cubic Li8Se3O [Pm-3m], in the unit cell of Li8S3O by DFT (PBE) -> average electron effective mass 0.44 m₀
ScAlO3 [Cm], -2.4% uniaxial strain along [100] by DFT-LDA (remark: doubtful: the differences between the cells may be largely numerical noise or rounding) -> average electron effective mass 1.63 m₀
InSe, sheet, +2.4% uniaxial strain in its plane, at right angles to a shortest lattice vector, other dimensions held by DFT (PBEsol) -> average electron effective mass 0.17 m₀
tetragonal Si2CGe [I-42d], -1% (001) biaxial strain by DFT-LDA -> average electron effective mass 0.23 m₀